| Formula | Symmetry | System | Functional | V/N [Å³ per atom] |
|---|---|---|---|---|
| N2Pa | Fm-3m | - | r²SCAN | 13.3 |
| AuOSb | P21/m | - | r2SCAN+rVV10 | 19.0 |
| Au5S4Sb | P21/c | - | r2SCAN+rVV10 | 22.9 |
| YTi4N5 | C2/m | - | r²SCAN | 10.5 |
| N5Ta2V | P21/c | - | r²SCAN | 12.2 |
| F4Ga2Te | Pc | - | r2SCAN+rVV10 | 16.4 |
| Mg4HfN4 | C2/c | - | r²SCAN | 12.3 |
| FLiO4V4 | I4/m | - | r2SCAN+U | 10.0 |
| FFeO | Pnma | - | r2SCAN+U | 12.0 |
| IrMg3O6 | R3 | - | r²SCAN | 10.4 |
| CrGa2O5 | P2/m | - | r2SCAN+U | 10.6 |
| Cl7TlYbZn | P-1 | - | r²SCAN | 29.4 |
| CrSeS | C2/m | - | r2SCAN+rVV10 | 19.4 |
| AsBaCuMnTe | P4/nmm | - | r2SCAN+rVV10 | 24.2 |
| CaO3Re | Pnma | - | r²SCAN | 11.7 |
| NaNbO6Rh2 | R-3 | no spin | r²SCAN | 11.7 |
| HfIrO6Pt | Pmn21 | - | r²SCAN | 11.3 |
| ErGe2Mn2 | I4/mmm | - | r²SCAN | 17.7 |
| Ba2FeMnO12Sr2TaW | P-4 | - | r²SCAN | 13.1 |
| BiCuK2 | Cmcm | - | r2SCAN+rVV10 | 33.1 |
| Co7Ga3La10 | Pmc21 | - | r²SCAN | 24.6 |
| C3Ca2Mn2 | C2/m | - | r²SCAN | 13.2 |
| AlAs4GaMn2O16 | C2 | - | HSE06 | 15.8 |
| O7Ru2Zr | P2/c | - | r2SCAN+rVV10 | 10.7 |